Calculated properties

With ωB97M-V/SMD//B3LYP-D4 with no outer waters, we obtain for [Hf(C₆H₄NO₂)(OH)₃(H₂O)₂](aq) (capped octahedral, singlet, ligand bound by 1 carboxyl O and 1 ring N; ligand, in any protonation state: picolinate) a HOMO energy of -9.977 eV, a LUMO energy (may be a diffuse state) of 0.186 eV, a continuum solvation energy of -162.5 kJ/mol and a dipole moment of 9.01 D. Calculations on [Zn(C₇H₄O₃)(H₂O)₄](aq) (octahedral, singlet, ligand bound by 1 carboxyl O and 1 phenolic O; ligand, in any protonation state: salicylate) with ωB97M-V/SMD//B3LYP-D4 with no outer waters yield a HOMO energy of -7.892 eV, a LUMO energy (may be a diffuse state) of 0.452 eV, a continuum solvation energy of -276.4 kJ/mol and a dipole moment of 21.88 D. Calculations on [Rh(NH₃)₆]3+ in water (geometry: octahedral, multiplicity: 1) with ωB97M-V/SMD//B3LYP-D4 with no outer waters yield a HOMO energy of -11.153 eV, a LUMO energy (may be a diffuse state) of 0.495 eV, a continuum solvation energy of -1803.1 kJ/mol and a dipole moment (about the center of mass) of 0.01 D. Calculations on [RhCl₃(H₂O)₃](aq) (geometry: octahedral, multiplicity: 1) with ωB97M-V/SMD//B3LYP-D4 with no outer waters yield a HOMO energy of -9.672 eV, a LUMO energy (may be a diffuse state) of -0.545 eV, a continuum solvation energy of -126.8 kJ/mol and a dipole moment of 6.23 D. Calculations on [Ge(C₆H₄O₂)(H₂O)](aq) (trigonal pyramidal, singlet, ligand bound by 2 phenolic O; ligand, in any protonation state: catecholate) with ωB97M-V/SMD//B3LYP-D4 with no outer waters yield a HOMO energy of -8.039 eV, a LUMO energy (may be a diffuse state) of 0.856 eV, a continuum solvation energy of -65.6 kJ/mol and a dipole moment of 5.79 D. Calculations on [Zn(C₇H₃NO₄)(H₂O)₄](aq) (octahedral, singlet, ligand bound by 1 carboxyl O and 1 ring N; ligand, in any protonation state: dipicolinate) with ωB97M-V/SMD//B3LYP-D4 with no outer waters yield a HOMO energy of -9.728 eV, a LUMO energy (may be a diffuse state) of 0.243 eV, a continuum solvation energy of -227.5 kJ/mol and a dipole moment of 13.41 D. Calculations on [WOCl(OH)₃(H₂O)]- in aqueous media (distorted octahedral geometry, doublet spin state) with ωB97M-V/SMD//B3LYP-D4 with no outer waters yield a HOMO energy of -7.505 eV, a LUMO energy (may be a diffuse state) of 0.738 eV, a continuum solvation energy of -299.3 kJ/mol and a dipole moment (about the center of mass) of 7.55 D. Calculations on [Te(HO₂)(OH)₃](aq) (seesaw, singlet, ligand bound by 1 O, protonated at O; ligand, in any protonation state: peroxide) with ωB97M-V/SMD//B3LYP-D4 with no outer waters yield a HOMO energy of -9.835 eV, a LUMO energy (may be a diffuse state) of 0.338 eV, a continuum solvation energy of -116.3 kJ/mol and a dipole moment of 5.90 D.